DFT results

* Cd4STe3 in P-4m2, neutral Cd vacancy (next to 2 S and 2 Te), 32-atom cell, from the pure elements: r2SCAN+D4 energy of formation 3.24 eV
* tetragonal potassium thallium chloride KTlCl₄ in I4₁/a, (001) facet, 3.8 Å thick layer: DFT (r2SCAN) calculated bandgap 3.63 eV
* monoclinic calcium manganese tin selenide Ca₂MnSnSe₄ in P2/m, neutral O in an interstitial position (Oᵢ), 32-atom simulation cell: PBEsol+DMFT maximum PM-phase persistent d-shell moment 4.853 Bohr magnetons, maximum equal-time d-shell moment 4.868 Bohr magnetons
* rhombohedral Ni₂AuSn₄ intermetallic in R3̄m: DFT-LDA density of states within about 0.2 eV of the Fermi energy 0.386 states/eV per atom